HfO2 in Pca21, Cu on Hf's site by HSE06 (remark: less sure for a partly filled d or f shell; the carriers may be the host's own; a charge may not be stable; the host's gap may be too narrow; this method missed its lab check) → (+3/+4) transition level above the valence band 0.42 eV, (+3/+4) transition level below the conduction band 5.65 eV, (+1/+3) transition level above the valence band 0.85 eV, (+1/+3) transition level below the conduction band 5.22 eV
3C-carborundum in F-43m, Ru_Si defect, most stable geometry for each charge state by DD-r2SCAN (remark: not checked against measurements) → (0/+1) donor level above the valence band 0.98 eV, linear pressure coefficient of ε(+1/0) − E_VBM 6 meV/GPa, rate of change with pressure of EC − ET for the (+1/0) level -8 meV/GPa